First-principles data

crystal & space group & theory & result \\
\hline
Ag2Mg(SeO3)2 & C2/m & r2SCAN meta-GGA & hole band mass in a direction inclined at 9° to [001] 0.72 m_e; effective mass of holes at 9° to the bc-plane normal 2.9 m_e; m_h* along b 8.2 m_e \\
Ag2SbO4 & P4122 & r2SCAN meta-GGA & in-plane (ab) hole effective mass 1.9 m_e; effective hole mass along the crystallographic c axis 18 m_e \\
C4H4Br2O2 & Pbca & r2SCAN+rVV10 & effective hole mass parallel to a 4.7 m_e; m_h* along b 4.9 m_e; effective hole mass along the crystallographic c axis 8.2 m_e \\
AmNbO4 & P2/c & r2SCAN meta-GGA & hole effective mass along a direction 21° from [101] 13 m_e; hole effective mass along a direction 19° from [10−1] 41 m_e \\
Na2BaCeSe4 & P2/m & r2SCAN+rVV10 & m_h at 16° to the (001) plane normal 0.57 m_e; m_h* along b 2.9 m_e; hole effective mass at 16° from the a axis 4.5 m_e \\
Ca2(PO4)Br & Pbcm & r2SCAN meta-GGA & m_h* along b 0.42 m_e \\
C4H3NO4S4 & P21/c & r2SCAN+rVV10 & hole effective mass along a direction 18° from [10−1] 1.9 m_e; hole effective mass along a direction 12° from [101] 2.5 m_e; m_h* along b 31 m_e \\
BaCa2CdBr8 & P2/m & r2SCAN+rVV10 & hole effective mass along a direction 6° from [101] 2.8 m_e; m_h* along b 11 m_e; hole effective mass along a direction 9° from [10−1] 12 m_e \\
C5H7Br3N2 & P21/c & r2SCAN+rVV10 & m_h* along b 9.6 m_e; effective mass of holes at 3° to the bc-plane normal 15 m_e; hole band mass in a direction inclined at 3° to [001] 21 m_e \\
Na2ZnS2 & Ibam & r2SCAN meta-GGA & effective hole mass along the crystallographic c axis 1.3 m_e; m_h* along b 1.6 m_e; effective hole mass parallel to a 2.2 m_e \\
K2NaErCl6 & P21/c & r2SCAN+rVV10 & hole band mass in a direction inclined at 15° to [001] 11 m_e; m_h* along b 25 m_e; effective mass of holes at 15° to the bc-plane normal 27 m_e \\
BaMn2PN & Cmcm & r2SCAN meta-GGA & effective hole mass along the crystallographic c axis 1.2 m_e; effective hole mass parallel to a 1.2 m_e; m_h* along b 2.7 m_e \\
TlBaClF4 & C2/m & r2SCAN meta-GGA & effective hole mass parallel to a 14 m_e \\
Ce2CdN2Te2 & P42/nmc & r2SCAN meta-GGA & in-plane (ab) hole effective mass 0.45 m_e; effective hole mass along the crystallographic c axis 1.6 m_e \\
InRuF6 & R-3 & r2SCAN meta-GGA & in-plane (ab) hole effective mass 12 m_e; effective hole mass along the crystallographic c axis 30 m_e \\
Ra2PrBiO6 & R-3 & r2SCAN meta-GGA & in-plane (ab) hole effective mass 3.9 m_e; effective hole mass along the crystallographic c axis 3.8 m_e \\
NiTeI2 & P21/m & r2SCAN+U+rVV10 & m_h* along b 0.24 m_e; hole effective mass along a direction 9° from [10−1] 1.5 m_e; effective mass of holes at 23° to the bc-plane normal 2.3 m_e \\
SrTeO4 & P2/c & r2SCAN meta-GGA & hole effective mass along a direction 17° from [101] 1.4 m_e; hole effective mass along a direction 19° from [10−1] 5.5 m_e; m_h* along b 8.0 m_e \\
NbVO4 & C2221 & r2SCAN+U & m_h* along b 0.87 m_e; effective hole mass parallel to a 0.99 m_e; effective hole mass along the crystallographic c axis 6.9 m_e \\
MnSbO2(PO4) & Pbcn & r2SCAN+U & effective hole mass along the crystallographic c axis 5.0 m_e; effective hole mass parallel to a 48 m_e \\
Rb2MoCl6 & R-3m & r2SCAN+U+rVV10 & in-plane (ab) hole effective mass 5.1 m_e; effective hole mass along the crystallographic c axis 4.5 m_e \\
AgSe2O5 & C2/c & r2SCAN+rVV10 & hole band mass in a direction inclined at 12° to [001] 0.89 m_e; effective mass of holes at 12° to the bc-plane normal 3.0 m_e; m_h* along b 4.2 m_e \\
Eu2Nb2O7 & C2/m & r2SCAN meta-GGA & m_h at 6° to the (001) plane normal 20 m_e; hole effective mass at 6° from the a axis 23 m_e; m_h* along b 48 m_e \\
Sr2NbN3 & C2/c & r2SCAN meta-GGA & hole effective mass at 40° from the a axis 1.4 m_e; m_h at 40° to the (001) plane normal 3.9 m_e; m_h* along b 5.3 m_e \\
Rb2Sc2NpS6 & C2/m & r2SCAN+rVV10 & m_h* along b 3.6 m_e; effective hole mass parallel to a 7.7 m_e \\
Sr3GaN3 & R3m & r2SCAN meta-GGA & in-plane (ab) hole effective mass 5.8 m_e; effective hole mass along the crystallographic c axis 5.0 m_e \\
Cs2LiCr(CN)6 & P21/c & r2SCAN meta-GGA & m_h* along b 6.9 m_e; effective hole mass parallel to a 7.0 m_e \\
CuSH & P21 & r2SCAN+rVV10 & effective hole mass parallel to a 0.75 m_e; m_h* along b 2.6 m_e; effective mass of holes along c* 4.2 m_e \\
LuAgO2 & P63/mmc & r2SCAN meta-GGA & in-plane (ab) hole effective mass 1.7 m_e; effective hole mass along the crystallographic c axis 3.7 m_e \\
Os2OCl8 & C2/m & r2SCAN+rVV10 & m_h* along b 2.3 m_e; hole band mass in a direction inclined at 2° to [001] 5.6 m_e; effective mass of holes at 2° to the bc-plane normal 27 m_e \\
NbOF3 & P-421m & r2SCAN+rVV10 & effective hole mass along the crystallographic c axis 1.1 m_e \\
Ba2CaMg3F12 & R-3m & r2SCAN meta-GGA & in-plane (ab) hole effective mass 9.9 m_e; effective hole mass along the crystallographic c axis 7.7 m_e \\